Within r2SCAN+rVV10, C2H4 adsorbed on W(110)-(2×1)-O with 0.5 ML O in threefold hollows (not dissociated, surface concentration 0.88E14 cm-2) is found to have a shortest C-W bond length between adsorbate and surface of 2.19 angstrom, a maximum adsorption-induced C–C bond length change of 0.185 angstrom and a largest change in carbon-hydrogen bond length on adsorption of 0.015 angstrom.